Computed values

PBE0-D3(BJ)/SMD//B3LYP-D4 run on aqueous Si–N hydrolysis of the SiF3-NHSiH3 cluster model of SiN_x with water as the attacking species, etchant at 1 mol/L, no additional explicit waters, associative path (remark: this method missed its lab check; the change with temperature is unreliable; ωB97M-V's Si-N barriers are far below those from measured etch rates) finished: log10 of the Eyring rate constant per bond (s⁻¹) in pure water at 80 °C = -2.5, log10 of the Eyring rate constant per bond (s⁻¹) in pure water at 160 °C = -0.5
PBE0-D3(BJ)/SMD//B3LYP-D4 run on Si-C scission of Si(OH)3-C6H5 by HF2⁻ in water, modelling a low-k film before or after plasma exposure, microsolvated by 3 extra waters, 1 mol/L etchant, associative route (remark: this method missed its lab check; the change with temperature is unreliable) finished: log10(k_Eyring/s⁻¹) per bond at 80 °C with 1 mol/L etchant = -6.8
ωB97M-V/C-PCM//B3LYP-D4 run on aqueous cleavage of the Si-O bond of Si(CH=CH2)(CH3)2-OSiH3 (a cluster model of a silylated oxide or low-k film) by F⁻, microsolvated by 3 extra waters, 1 mol/L etchant, associative route (remark: this method missed its lab check; the change with temperature is unreliable) finished: log10(k_Eyring/s⁻¹) per bond at 80 °C with 1 mol/L etchant = -1.2
r2SCAN-D4/SMD//B3LYP-D4 run on HF attack on the Si-O bond of Si(C(CH3)3)(OH)2-OSiH3 in water (cluster model of a low-k dielectric or a silane monolayer), microsolvated by 3 extra waters, 1 mol/L etchant, associative route (remark: this method missed its lab check; the change with temperature is unreliable) finished: log10(k_Eyring/s⁻¹) per bond at 80 °C with 1 mol/L etchant = 0.7
r2SCAN-D4/SMD//B3LYP-D4 run on HF2⁻-mediated Si–Ge bond scission in the SiGe model cluster SiH2(GeH3)-GeH3 in water, 1 additional explicit water molecule(s), etchant 1 mol/L, associative pathway (remark: this method missed its lab check; the change with temperature is unreliable; a lower path may exist; with so few waters the barrier may be far off; ωB97M-V's barriers for Ge and SiGe are far above those from measured etch rates) finished: log10(k_Eyring/s⁻¹) per bond at 80 °C with 1 mol/L etchant = -1.3
LC-ωPBE-D3(BJ)/SMD//B3LYP-D4 run on aqueous Hf–N bond cleavage by HF and H3O⁺ in the HfF3-NH2 cluster model of an oxidized hafnium nitride surface, microsolvated by 3 additional H2O, c(preassociated etchant) = 1 mol/L, entering ligand first adds to the metal center (remark: this method missed its lab check; the change with temperature is unreliable; the metal has fewer neighbors than in many solids, so may react far more easily than its film; the metal may hold too few waters; ωB97M-V's barriers on metals are below measured ones) finished: log10(k_Eyring/s⁻¹) per bond at 80 °C with 1 mol/L pre-associated etchant = 5.1
PBE0-D3(BJ)/SMD//B3LYP-D4 run on borosilicate glass B-O scission by HF2⁻ (aqueous, cluster model B(OH)2-OSi(OH)3), microsolvated by 4 extra waters, 1 mol/L etchant, associative route (remark: this method missed its lab check; the change with temperature is unreliable) finished: log10(k_Eyring/s⁻¹) per bond at 80 °C with 1 mol/L etchant = 6.0
r2SCAN-D4/SMD//B3LYP-D4 run on the aqueous cleavage of the Ta-O bond of TaO(OH)2-OTaO(OH)2 (a cluster model of Ta2O5) by HF, no further explicit waters, etchant at 1 mol/L, a path on which the metal first binds the new group (remark: this method missed its lab check; the change with temperature is unreliable; the metal has fewer neighbors than in many solids, so may react far more easily than its film; the metal may hold too few waters; ωB97M-V's barriers on metals are below measured ones; forms with a further bridge, which can be much lower, were left out) finished: log10(k_Eyring/s⁻¹) per bond at 80 °C with 1 mol/L etchant = 2.8
r2SCAN-D4/SMD//B3LYP-D4 run on aqueous cleavage of the Si-O bond of SiF3-OAl(OH)3⁻ (a cluster model of a silicate of Al) by F⁻, microsolvated by 3 extra waters, 1 mol/L etchant, associative route (remark: this method missed its lab check; the change with temperature is unreliable; continuum solvation is poor at so high a charge; the metal has fewer neighbors than in many solids, so may react far more easily than its film; the metal may hold too few waters; forms with a further bridge, which can be much lower, were left out) finished: log10(k_Eyring/s⁻¹) per bond at 80 °C with 1 mol/L etchant = 5.7
ωB97M-V/C-PCM//B3LYP-D4 run on the aqueous cleavage of the Si-O bond of SiF3-OSi(OH)3 (a cluster model of SiO2) by water, 4 further explicit waters, in pure water, associative path (remark: this method missed its lab check; the change with temperature is unreliable) finished: log10 of the Eyring rate constant per bond (s⁻¹) in pure water at 80 °C = 5.2, log10 of the Eyring rate constant per bond (s⁻¹) in pure water at 160 °C = 4.6
PBE0-D3(BJ)/SMD//B3LYP-D4 run on H3PO4-promoted Si–O bond cleavage by water in the aluminum silicate cluster SiF3-OAl(OH)2(H2O) in aqueous solution, microsolvated by 3 extra waters, 1 mol/L etchant, associative route (remark: this method missed its lab check; the change with temperature is unreliable; the metal has fewer neighbors than in many solids, so may react far more easily than its film; the metal may hold too few waters; forms with a further bridge, which can be much lower, were left out) finished: log10(k_Eyring/s⁻¹) per bond at 80 °C with 1 mol/L etchant = 3.9, log10(k_Eyring/s⁻¹) per bond at 160 °C with 1 mol/L etchant = 5.2
ωB97M-V/SMD//B3LYP-D4 run on oxidation of the Ge–Ge bond in the Ge model cluster Ge(GeH3)2(OH)-GeH3 by aqueous H2O2, one-step oxidation pathway at c_etchant = 1 M, model with 3 additional explicit H₂O (remark: this method missed its lab check; ωB97M-V's barriers for Ge and SiGe are far above those from measured etch rates) finished: log10(k_Eyring/s⁻¹) per bond at 25 °C with 1 mol/L etchant = -13.7, per-bond log_10(k_TST/L mol⁻¹ s⁻¹) at 25 °C in the dilute limit = -13.7
LC-ωPBE-D3(BJ)/SMD//B3LYP-D4 run on the aqueous cleavage of the Si-C bond of Si(OH)2F-CH3 (a cluster model of a low-k organosilicate) by HF with H3O⁺, 3 further explicit waters, etchant at 1 mol/L, its parts already together, associative path (remark: this method missed its lab check; the change with temperature is unreliable) finished: log10(k_Eyring/s⁻¹) per bond at 80 °C with 1 mol/L pre-associated etchant = -11.6
LC-ωPBE-D3(BJ)/SMD//B3LYP-D4 run on silicon nitride Si-N scission by HF2⁻ with NH4⁺ (aqueous, cluster model Si(NHSiH3)2(NH2)-NH2), associative reaction path, 1 M etchant as a preformed complex, 3 added explicit waters (remark: this method missed its lab check; the change with temperature is unreliable; ωB97M-V's Si-N barriers are far below those from measured etch rates) finished: log10(k_Eyring/s⁻¹) per bond at 80 °C with 1 mol/L pre-associated etchant = 8.0
DLPNO-CCSD(T)/CBS//B3LYP-D4 plus ωB97M-V/SMD solvation run on Si–Si bond-breaking reaction of OH⁻ with SiH3-SiH3, a cluster model for silicon, in water, microsolvated by 4 extra waters, 1 mol/L etchant, associative route (remark: this method missed its lab check; the change with temperature is unreliable) finished: log10(k_Eyring/s⁻¹) per bond at 80 °C with 1 mol/L etchant = 4.1
DLPNO-CCSD(T)/CBS//B3LYP-D4 plus ωB97M-V/SMD solvation run on aqueous-phase hydrolysis of the Si-O linkage by H3O⁺ in the SiF3-OSiH3 cluster representing SiO2, microsolvated by 2 extra waters, 1 mol/L etchant, associative route (remark: this method missed its lab check; the change with temperature is unreliable; probably too high, as the hydronium must stay beside the bond) finished: log10(k_Eyring/s⁻¹) per bond at 80 °C with 1 mol/L etchant = -0.4, log10(k_Eyring/s⁻¹) per bond at 160 °C with 1 mol/L etchant = 0.4
ωB97M-V/C-PCM//B3LYP-D4 run on the aqueous cleavage of the Al-N bond of AlF2(H2O)-NHAl(OH)2(H2O) (a cluster model of AlN) by HF with H3O⁺, 3 further explicit waters, etchant at 1 mol/L, its parts already together, a path on which the metal first binds the new group (remark: this method missed its lab check; the change with temperature is unreliable; the metal has fewer neighbors than in many solids, so may react far more easily than its film; the metal may hold too few waters; ωB97M-V's barriers on metals are below measured ones; forms with a further bridge, which can be much lower, were left out) finished: log10(k_Eyring/s⁻¹) per bond at 80 °C with 1 mol/L pre-associated etchant = 7.3
PBE0-D3(BJ)/SMD//B3LYP-D4 run on aqueous-phase scission of the indium–oxygen bond in In(OH)2(H2O)-OIn(OH)2(H2O) (a molecular model for In2O3) by the F⁻ ion, 3 additional explicit water molecules, 1 M etchant, pathway in which the metal first binds the incoming group (remark: this method missed its lab check; the change with temperature is unreliable; the metal has fewer neighbors than in many solids, so may react far more easily than its film; the metal may hold too few waters; ωB97M-V's barriers on metals are below measured ones; forms with a further bridge, which can be much lower, were left out) finished: log10(k_Eyring/s⁻¹) per bond at 80 °C with 1 mol/L etchant = 8.0
r2SCAN-D4/SMD//B3LYP-D4 run on aqueous scission of the Si-Si bond in SiHF-Si by F⁻ together with NH4⁺ on the edge of a 10-atom silicon cage terminated with H, a cluster model of Si (100), associative reaction path, 1 M etchant as a preformed complex, 3 added explicit waters (remark: this method missed its lab check; the change with temperature is unreliable; B3LYP-D4 and ωB97M-V disagree, so the saddle may be misplaced) finished: log10(k_Eyring/s⁻¹) per bond at 80 °C with 1 mol/L pre-associated etchant = 2.5
r2SCAN-D4/SMD//B3LYP-D4 run on aqueous cleavage of the Ti-N bond of Ti(OH)3-NHTi(OH)3 (a cluster model of the oxidised surface of a nitride of Ti) by NH2OH (by its O), 3 additional explicit water molecules, 1 M etchant, pathway in which the metal first binds the incoming group (remark: this method missed its lab check; the change with temperature is unreliable; rough, as its top isn't a saddle; the metal has fewer neighbors than in many solids, so may react far more easily than its film; the metal may hold too few waters; ωB97M-V's barriers on metals are below measured ones; forms with a further bridge, which can be much lower, were left out) finished: log10(k_Eyring/s⁻¹) per bond at 80 °C with 1 mol/L etchant = 10.6
DLPNO-CCSD(T)/CBS//B3LYP-D4 plus ωB97M-V/SMD solvation run on Si-Si bond oxidation of SiH3-SiH3 (silicon cluster model) by H2SO5 in aqueous solution, one-step oxidation mechanism, with 3 additional explicit waters, etchant as a preformed complex at 1 M (remark: this method missed its lab check; the change with temperature is unreliable; another saddle is lower in this method) finished: log10(k_Eyring/s⁻¹) per bond at 80 °C with 1 mol/L pre-associated etchant = -7.9, log10(k_Eyring/s⁻¹) per bond at 130 °C with 1 mol/L pre-associated etchant = -6.4
r2SCAN-D4/SMD//B3LYP-D4 run on the aqueous oxidation of the Si-Ge bond of Si(OH)2F-GeH3 (a cluster model of SiGe) by HO2⁻, 3 further explicit waters, etchant at 1 mol/L, multistep oxidation (remark: this method missed its lab check; the change with temperature is unreliable; the vibrations don't confirm a saddle; ωB97M-V's barriers for Ge and SiGe are far above those from measured etch rates) finished: log10(k_Eyring/s⁻¹) per bond at 80 °C with 1 mol/L etchant = 8.3
DLPNO-CCSD(T)/CBS//B3LYP-D4 plus ωB97M-V/SMD solvation run on aqueous oxidation of the Si-Si bond of Si(NH2)3-SiH3 (a cluster model of silicon-rich nitride) by HO2⁻, extra explicit H2O: 3, etchant: 1 mol/L, reaction type: multistep oxidation (remark: this method missed its lab check; the change with temperature is unreliable) finished: log10(k_Eyring/s⁻¹) per bond at 80 °C with 1 mol/L etchant = 5.3
r2SCAN-D4/SMD//B3LYP-D4 run on the aqueous cleavage of the Si-Ge bond of Si(GeH3)(OH)2-GeH3 (a cluster model of SiGe) by F⁻, 4 further explicit waters, etchant at 1 mol/L, associative path (remark: this method missed its lab check; the change with temperature is unreliable; ωB97M-V's barriers for Ge and SiGe are far above those from measured etch rates) finished: log10(k_Eyring/s⁻¹) per bond at 80 °C with 1 mol/L etchant = 7.3
DLPNO-CCSD(T)/CBS//B3LYP-D4 plus ωB97M-V/SMD solvation run on the aqueous cleavage of the Si-B bond of SiF3-BH3⁻ (a cluster model of boron-doped silicon) by F⁻, 3 further explicit waters, etchant at 1 mol/L, associative path (remark: this method missed its lab check; the change with temperature is unreliable; continuum solvation is poor at so high a charge) finished: log10(k_Eyring/s⁻¹) per bond at 80 °C with 1 mol/L etchant = -10.7
DLPNO-CCSD(T)/CBS//B3LYP-D4 plus ωB97M-V/SMD solvation run on the aqueous cleavage of the Si-O bond of Si(OSiH3)(OH)2-OH (a cluster model of SiO2) by acid hydrolysis with H3O⁺, 3 further explicit waters, etchant at 1 mol/L, associative path (remark: this method missed its lab check; the change with temperature is unreliable; probably too high, as the hydronium must stay beside the bond) finished: log10(k_Eyring/s⁻¹) per bond at 80 °C with 1 mol/L etchant = -0.2, log10(k_Eyring/s⁻¹) per bond at 160 °C with 1 mol/L etchant = 0.3
ωB97M-V/C-PCM//B3LYP-D4 run on HBr-mediated Cd–Se bond scission in the CdSe model cluster Cd(OH)(H2O)2-SeH in water, microsolvated by 3 additional H2O, c(preassociated etchant) = 1 mol/L, entering ligand first adds to the metal center (remark: this method missed its lab check; the change with temperature is unreliable; the metal has fewer neighbors than in many solids, so may react far more easily than its film; the metal may hold too few waters; ωB97M-V's barriers on metals are below measured ones) finished: log10(k_Eyring/s⁻¹) per bond at 80 °C with 1 mol/L pre-associated etchant = 5.3
PBE0-D3(BJ)/SMD//B3LYP-D4 run on the aqueous cleavage of the Al-N bond of Al(OH)F(H2O)-NHAl(OH)2(H2O) (a cluster model of AlN) by HF with H3O⁺, 3 further explicit waters, etchant at 1 mol/L, its parts already together, a path on which the metal first binds the new group (remark: this method missed its lab check; the change with temperature is unreliable; the metal has fewer neighbors than in many solids, so may react far more easily than its film; the metal may hold too few waters; ωB97M-V's barriers on metals are below measured ones; forms with a further bridge, which can be much lower, were left out) finished: log10(k_Eyring/s⁻¹) per bond at 80 °C with 1 mol/L pre-associated etchant = 3.8
PBE0-D3(BJ)/SMD//B3LYP-D4 run on Si-N bond cleavage in SiF3-N(SiH3)2 (silicon nitride cluster model) by H2O2 in water, O-O bond of H2O2 retained, microsolvated by 3 extra waters, 1 mol/L etchant, associative route (remark: this method missed its lab check; the change with temperature is unreliable; ωB97M-V's Si-N barriers are far below those from measured etch rates) finished: log10(k_Eyring/s⁻¹) per bond at 80 °C with 1 mol/L etchant = 3.2
ωB97M-V/C-PCM//B3LYP-D4 run on NH2O⁻-mediated Si–Ge bond scission in the SiGe model cluster SiH(GeH3)(OH)-GeH3 in water, microsolvated by 3 extra waters, 1 mol/L etchant, associative route (remark: this method missed its lab check; the change with temperature is unreliable; ωB97M-V's barriers for Ge and SiGe are far above those from measured etch rates) finished: log10(k_Eyring/s⁻¹) per bond at 80 °C with 1 mol/L etchant = 7.0
DLPNO-CCSD(T)/CBS//B3LYP-D4 plus ωB97M-V/SMD solvation run on Si-Si bond cleavage in SiH2(SiH3)-SiH3 (a cluster model of silicon) by HF2⁻ in aqueous solution, microsolvated by 2 extra waters, 1 mol/L etchant, associative route (remark: this method missed its lab check; the change with temperature is unreliable) finished: log10(k_Eyring/s⁻¹) per bond at 80 °C with 1 mol/L etchant = -5.1
r2SCAN-D4/SMD//B3LYP-D4 run on Si(OH)2F–OSi(OH)3 + H2O (aqueous Si–O cleavage, SiO2 cluster model), etchant at 1 mol/L, no additional explicit waters, associative path (remark: this method missed its lab check; the change with temperature is unreliable) finished: log10 of the Eyring rate constant per bond (s⁻¹) in pure water at 80 °C = -5.9, log10 of the Eyring rate constant per bond (s⁻¹) in pure water at 160 °C = -3.4